First-principles data

crystal	symmetry	system	measured	method	remark	result
ordered Mg0.2Cd0.8Se0.4Te0.6	I-4m2, no. 119	under uniaxial strain of +0.75% in the [110] direction	-	DFT-LDA	-	volume 31 Å³ per atom
MnPd4	I4/mmm, no. 139	-	-	DFT (PBE)	-	formation energy -0.1 eV per atom
Pb3HgVP4	P-43m	-	-	PET-MAD-S 1.6 (machine-learned potential)	-	volume 27 Å³ per atom
Pb4SnTe5	C2/m, no. 12	-0.5% (100) biaxial strain	-	DFT (PBEsol)	-	longest distance from Sn to its first shell of neighbours 3.156 Å; strain normal to the (100) plane 0.469 %
Hg2MoO4	-	two-dimensional (2D) nanosheet	-	HSE06@PBE	-	electron affinity 4.1 eV
tetragonal rutile SnO2	-	+1.5% (001) biaxial strain	unstrained SnO2 (rutile, P42/mnm): highest zone-centre phonon 776 cm⁻¹ (B2g Raman)	PW91	without LO-TO splitting	highest zone-center phonon frequency 675 cm⁻¹
Mo6PtAl	Pm-3, no. 200	under uniaxial strain of +1% in the [001] direction	-	EAM (force field)	-	energy relative to the unstrained cell 1.651 meV/atom; uniaxial stress, positive in tension 3.255 GPa
ordered SrHf0.5Ti0.5O3	Amm2, no. 38	under uniaxial strain of -2% in the [010] direction	-	SevenNet-0 (machine-learned potential)	-	volume 13 Å³ per atom
Co2Te3	R-3, no. 148	-	-	WC	-	density of states within about 0.2 eV of the Fermi level 0.724 states/eV per atom; spin polarisation near the Fermi level -25.27 %; largest spin moment on one atom 0.754 μB
B2NP	P3m1, no. 156	-	-	WC	-	calculated band gap 0.2 eV
Mn2FeCo	Pmm2, no. 25	under uniaxial strain of +2% in the [001] direction	-	DFT (PBE)	doubtful	density of states within about 0.2 eV of the Fermi level 1.175 states/eV per atom; mean Fermi velocity 2.674 10⁵ m/s; energy relative to the unstrained cell 5.395 meV/atom; uniaxial stress, positive in tension 8.065 GPa
PbAl2ZrO6	P4/mmm, no. 123	-	-	DFT (PBEsol)	-	mean electron effective mass 0.68 electron masses